Computed values

We ran transition-state theory on ωB97M-V//r2SCAN+rVV10 on the reaction O-H* + InMe3 → O-InMe2* + CH4 (InMe3 = trimethylindium) on amorphous SiO₂ surface with an OH density of 4.1 nm⁻² (surface cell area 1.45 nm², p = 10 Pa) (remark: not checked against measurements; one patch of a glass that a learned potential made; the slab has a lower form) and found that its Arrhenius activation energy for product desorption into the gas phase at 250 °C is 0.07 eV and its log10 of the desorption rate constant of the gaseous product in s⁻¹ at 250 °C is 12.5.